Compound	Symmetry	System	Theory	Remark	Result
amorphous oxide of In and Ga in the atomic ratio 1:1	-	In atom (with a share of the trapped electrons; neighbours O at 2.10, 2.13, 2.28, 2.28 and 2.40 Å; nearest metal Ga at 2.76 Å; 1.99 Å from the defect) at an O vacancy (charge 0; the missing O was bonded to 3 In and 1 Ga; nearest metals Ga at 1.7 Å, In at 2.0 Å, In at 2.5 Å, In at 2.7 Å and In at 3.2 Å)	LAK ΔSCF on r²SCAN geometries	not checked against measurements; a learned potential made the glass; it may ionize in a larger cell	core-level In 3d binding-energy shift (relative to its element's mean in the defect-free film) -0.87 eV
α-aluminum oxide	-	vacancy-assisted diffusion of substitutional Ge on Al sites, path: the lowest for long-range travel within one plane, charge -2	HSE	not checked against measurements	migration barrier 2.31 eV
dissociation of adsorbed CO into adsorbed C and O atoms on Mo(110) with 7.1 preadsorbed CO per nm²	-	simulation cell of 1.12 nm² in the surface plane	RPBE//rev-vdW-DF2	not checked against measurements; the layer rearranges into a higher form than its reference, and a lower one may exist	reaction energy (each species adsorbed separately) -1.07 eV
Cl⁺ fragment ion production via e⁻ + ZrCl4(CO) → ZrCl3(CO) + Cl⁺ + 2e⁻ in the gas phase	-	-	PBE0-D3(BJ)//ωB97X-D3(BJ)	not checked against measurements	thermochemical threshold energy at 0 K 17.29 eV
amorphous oxide of Ga and Zn in the atomic ratio 1:1	-	Zn atom (bonded to 4 O; 3.27 Å from the defect) at interstitial H (charge -1; as H on metal; nearest metals Zn at 1.6 Å, Zn at 1.9 Å, Ga at 2.2 Å, Ga at 3.0 Å and Ga at 3.1 Å)	HSE06 on r²SCAN geometries	such values missed their lab check; a learned potential made the glass; usually not the lowest form at this charge	quadrupole coupling C_Q of ⁶⁷Zn 10.5 MHz
reaction Ni(CH3CH(CH2)CH3)Cl* + H* → NiCl* + CH3CH(CH3)CH3* on Al/Ni-terminated NiAl(110)	-	-	rev-vdW-DF2	this method missed its lab check	activation barrier from the separately adsorbed reactants 0.38 eV
Σ59 (3 3 10)[1-10] symmetric tilt grain boundary in bcc Ta	-	-	r²SCAN + Landauer transport	this method missed its lab check; may include another fault beside the boundary; may depend on the cell's size	specific resistance 1.00 fΩ m²; mean electron reflection probability 63.8 %; Landauer conductance per area 0.6347 ×10¹⁵ S/m²
the asymmetric 48.2° grain boundary (5 -7 1)/(-1 -1 1) (Σ15) in fcc Ir	-	-	GGA-PBEsol	not checked against measurements	grain boundary energy 1.84 J/m²
bare Cu(111) surface	-	reaction Ru(tmm)(CO)3 → Ru(tmm)(CO)2* + CO* (Ru(tmm)(CO)3 = tricarbonyl(trimethylenemethane)ruthenium) at a full inhibitor layer of 1,3-dimethylimidazol-2-ylidene (bound by IMe → C5H7N2* + ½ H2; 3.4 per nm²), lateral cell area: 1.48 nm²	r²SCAN+rVV10	not checked against measurements; an unconfirmed saddle	transition-state energy (relative to the separated reactants) 1.29 eV; activation barrier (from the adsorbed state) 1.77 eV; shift of the transition-state energy by the inhibitor (inhibited less uninhibited surface, each at its best site) 2.05 eV
m-hafnia	-	B in an interstitial position (B_i), N↑ − N↓ equivalent to 0 μB at q = -1 and 1 μB at q = -2	HISS	one charge is never the lowest (negative U); such values missed their lab check	relaxation energy (charge -1, from the geometry of charge -2) 1.63 eV; Huang Rhys factor (charge -1, from the geometry of charge -2) 46; effective phonon energy (charge -1, along the -1/-2 configuration coordinate) 31 meV; effective phonon energy (charge -2, along the -1/-2 configuration coordinate) 34 meV
S on the Al site at the coincidence interface between NiAl(110) and O-terminated α-quartz SiO2(0001)	-	Γ = 1/1.74 atoms/nm², 15:8 interface supercell, twisted by 30°, SiO2 lattice strained 2.9% and 0.8%	GGA-PBEsol	not checked against measurements; an idealized interface, with no sites tried inside the SiO2; the partner has distorted; a lower, rearranged form isn't counted; the solute relaxes over 1 Å off that site	segregation energy from a substitutional site in bulk NiAl (negative if bound) (most stable site) -2.07 eV
pristine Rh(111)	-	C atom (in C6H18N3Si; bonded to 3 H and N; C-N 1.45 Å) of reacted SiH(NMe2)3 (split into C6H18N3Si (on Rh) and H (on Rh)), surface coverage 1.01 nm⁻²	r²SCAN ΔSCF on r²SCAN+rVV10 geometries	its lab check passed, but had no case like this; other products may be lower; the hole is probably overscreened in this small cell	core-level C 1s binding energy (from the Fermi level, calibrated to one measured line) 285.46 eV
non-polar orthorhombic (Pbcn) HfO2 with Sc on 6.25% of the cation sites and compensating vacancies on 1.56% of the O sites	-	stress-free, one quasi-random Hf30Sc2O63 cell	r²SCAN+rVV10	-	effective coordination number of Sc 5.4; mean bond length of Sc 2.079 Å; effective coordination number of Hf 5.8; mean bond length of Hf 2.078 Å; effective coordination number of O 2.9; mean bond length of O 2.078 Å
3C-silicon carbide	-	W substitutional on Si (WSi)	r²SCAN with HSE06 band edges	-	highest stable charge 2 e; lowest stable charge 0.00 e
tungsten mononitride	Pm-3m, No. 221	Ru substitutional on N (RuN), rich limits from the elemental reference phases or the onset of spontaneous vacancy formation, neglecting secondary compound phases	r²SCAN	not checked against measurements	solution energy (W-rich, Ru from bulk Ru) 1.79 eV; solution energy (N-rich, Ru from bulk Ru) 2.75 eV
Ta at the coincidence interface of Mo(110) with Ta-terminated WC-type TaN(0001)	-	Γ = 1/1.05 atoms/nm², 15:14 interface supercell, twisted by 0.4°, TaN lattice strained 1.4% and -0.7%	GGA-PBEsol	the same calculation in r2SCAN missed its lab check; an idealized interface, with no sites tried inside the TaN	Rice-Wang change in the work of separation per solute atom (negative if embrittling) (solute on the Mo fracture surface) -0.09 eV
reaction AlCpI2* → AlCpI* + I* on Al/Ir-terminated IrAl(110)	-	-	harmonic transition-state theory on RPBE//rev-vdW-DF2	no saddle was found on the path	log10 of the forward rate constant in s⁻¹ (200 °C) 8.3; log10 of the forward rate constant in s⁻¹ (300 °C) 9.3; log10 of the forward rate constant in s⁻¹ (400 °C) 10.0; log10 of the backward rate constant in s⁻¹ (300 °C, per site at unit coverages) 4.8; log10 of the reaction probability per collision from the gas (300 °C) 0.0
HBr on the bare nickel (111) surface	-	adsorbed without dissociation, 1.20/nm²	r²SCAN+rVV10	at best metastable, as a reacted form is lower in r2SCAN+rVV10	deformation energy of the surface 0.04 eV; deformation energy of the adsorbate 0.00 eV; interaction energy of the deformed adsorbate and surface -0.45 eV; nonlocal dispersion term of the adsorption energy -0.20 eV; zero-point energy change on adsorption 0.02 eV; highest harmonic wavenumber of the adsorbate 2471 cm-1
a-Si3N4 with 4.3 NH2/nm² and 4.3 NH/nm²	-	O atom (in C2F3O2; bonded to C) of reacted CF3COOH (split into C2F3O2 (on Si) and H (on N)), surface coverage 0.86 nm⁻²	r²SCAN ΔSCF on r²SCAN+rVV10 geometries	not checked against measurements; one small patch, and a learned potential made the glass; the surface is metastable, as it has a lower form; other products may be lower; less sure, as electrons probably drifted into a level that the hole pulls down	core-level O 1s binding-energy shift (relative to O bonded to C in gaseous CF3COOH) -2.37 eV; final-state (screening) part of the O 1s shift (relative to O bonded to C in gaseous CF3COOH) -1.48 eV
amorphous oxide of In and Zn in the atomic ratio 1:2	-	O atom (neighbours Zn at 2.05 Å (which has 4 O), In at 2.14 Å (3 O), In at 2.20 Å (6 O), In at 2.36 Å (6 O); 4.83 Å from the defect) at an O vacancy holding one H (charge 0; as H on metal; the missing O was bonded to 4 Zn; nearest metals Zn at 1.7 Å, Zn at 1.8 Å, Zn at 2.3 Å, Zn at 3.2 Å and Zn at 3.4 Å)	r²SCAN	a learned potential made the glass; this form is never the stable one in HSE06	net s spin on the atom (in its PAW sphere) 0.005 electrons; net p spin on the atom (in its PAW sphere) 0.076 electrons
aqueous cleavage of the Ge-Ge bond of Ge(GeH3)(OH)2-GeH3 (a cluster model of germanium) by water (helped by ethylenediamine)	-	3 extra explicit H2O, [etchant] = 1 M, associative pathway	ωB97M-V/SMD//B3LYP-D4	this method missed its lab check; in ωB97M-V/SMD it lies below a neighboring minimum, so is no barrier from that side	Gibbs energy of the first transition state relative to the separated reactants (Ge-O forms and H transfer, 25 °C) 48.9 kJ/mol
a parallel bilayer of GaS in AbbA BccB stacking	-	sites lettered from the bottom, anions in capitals, doped by two symmetric gates, carriers at 300 K, atoms held fixed	rev-vdW-DF2	not checked against measurements	share of the carriers on layer 1 from the bottom with 3×10¹³ holes per cm² 0.49; share of the carriers on layer 2 from the bottom with 3×10¹³ holes per cm² 0.51; share of the carriers on layer 1 from the bottom with 1×10¹³ holes per cm² 0.49; share of the carriers on layer 2 from the bottom with 1×10¹³ holes per cm² 0.51; share of the carriers on layer 1 from the bottom with 0.3×10¹³ holes per cm² 0.49; share of the carriers on layer 2 from the bottom with 0.3×10¹³ holes per cm² 0.51
gaseous tBu-amd	-	name: the neutral radical of the N,N'-di-tert-butylacetamidinato ligand	binary-encounter-Bethe (BEB) theory on Hartree-Fock orbitals with an ωB97M-V threshold	not checked against measurements	total electron-impact ionization cross section at 70 eV 28.4 Å²; total electron-impact ionization cross section at 100 eV 28.0 Å²; total electron-impact ionization cross section at 200 eV 22.4 Å²; total electron-impact ionization cross section at 500 eV 13.2 Å²; total electron-impact ionization cross section at 1000 eV 8.03 Å²
Sm-substituted Pbca Hf0.5Zr0.5O2 (antipolar orthorhombic), Sm/(all cations) = 6.25%, compensating O vacancy site fraction = 1.56%	-	zero stress, one Hf15Zr15Sm2O63 special quasirandom structure (SQS)	r²SCAN+rVV10	-	volume per cation site 33.77 Å³
the gas-phase ligand exchange TiCpCl3 + Al(CH3)3 → Ti(CH3)CpCl2 + Al(CH3)2Cl	-	-	ωB97X-D3(BJ)	-	transition-state entropy at 298 K and 1 bar (relative to the separated reactants, singlet path, step 2 of 2) -210.5 J/(mol K); zero-point contribution to the transition-state enthalpy (relative to the separated reactants, singlet path, step 2 of 2) 7.4 kJ/mol
SiO2/Si0.75Ge0.25(001) stack with the Si0.75Ge0.25 coherently strained to silicon	-	O atom (bonded to 2 Si at 1.61 to 1.62 Å with an angle of 136°; 5.4 Å into the amorphous SiO2 from the interface) in a stack	PBEsol ΔSCF on HSE06 geometries	atoms' shifts narrowly missed their lab check; one small model of the interface; the alloy is an ordered stand-in	core-level O 1s binding-energy shift (relative to the mean line inside the amorphous SiO2) -0.04 eV; initial-state part of the O 1s shift (relative to the mean line inside the amorphous SiO2) -0.04 eV; final-state (screening) part of the O 1s shift (relative to the mean line inside the amorphous SiO2) 0.00 eV
CH3CH2I(ads) → CH2CH2I(ads) + H(ads) on Ru(0001) at a CH3 precoverage of 5.9 nm⁻²	-	simulation cell of 1.02 nm² in the surface plane	optB88-vdW//rev-vdW-DF2	not checked against measurements; an adsorbed state may be short-lived	reaction energy (each species adsorbed separately) 0.24 eV
(100)-oriented NiO with a clean surface	-	top Ni atom (originally bonded to 5 O) carrying 2 HCOO (the surface has 2 H on its O atoms), lateral cell area of 1.38 nm²	r²SCAN+rVV10	-	Bader charge of the Ni atom 1.23 e; total Bader charge of the ligands -1.44 e; outward displacement of the Ni atom 0.93 Å; length of the Ni atom's shortest bond to the surface 1.88 Å; number of the Ni atom's remaining bonds to the surface 2
(Al, Ge)-codoped Hf0.5Zr0.5O2 in the antipolar Pbca structure (6.25% and 3.12% cation substitution, respectively, with compensating vacancies at 1.56% of O sites)	-	zero stress, one Zr15Hf14Al2GeO63 special quasirandom structure (SQS)	LDA	not checked against measurements	shortest edge of the pseudocubic cell 4.951 Å; middle edge of the pseudocubic cell 4.981 Å; longest edge of the pseudocubic cell 5.158 Å
gas-phase ion-pair dissociation e⁻ + SnCl2(NH3) → SnCl(NH3)⁺ + Cl⁻ + e⁻	-	-	PBE0-D3(BJ)//ωB97X-D3(BJ)	not checked against measurements	thermochemical threshold energy at 0 K 6.78 eV
InGaZnO4	P2/m	Li on Zn's site next to a vacancy of O, Ga and Zn ordered in rows, charge +1, on the O site with 1 Zn at 1.98 Å and 3 In at 2.15 to 2.17 Å, atom: O with 1 Ga at 1.89 Å, 1 Li at 1.91 Å, 1 Zn at 1.99 Å and 1 In at 2.37 Å, 1.9 Å from the defect	PBEsol ΔSCF on r²SCAN geometries	such values missed their lab check	core-level O 1s binding-energy shift (relative to the same site in the perfect crystal) -0.25 eV; core-level O 1s binding-energy shift (relative to the mean over O's sites in the perfect crystal) -0.15 eV
ScAl7N8	Cm, No. 8	B in an interstitial position (B_i), ordered alloy	G0W0 from r²SCAN + r²SCAN relaxation energies	a lower state may be missing; a charge may not be stable; an unsure finite-size correction; the host's gap may be too narrow; not converged with the cell's size; not checked against measurements	transition level above valence band (-2/-3) 5.36 eV